First-principles data

At the DFT-LDA level, monoclinic Na3LiCl2I2 (C2, No. 5) (remark: doubtful: it includes the strain energy of another functional's geometry) shows a ΔE_f of -1.66 eV atom⁻¹.
According to r²SCAN, cubic intermetallic WMo2Cr (F-43m, No. 216) (-2.25% (001) biaxial strain, out-of-plane dimension fixed) has a lowest optical-branch frequency at the BZ center (negative for an imaginary mode) of 193.4 cm^-1.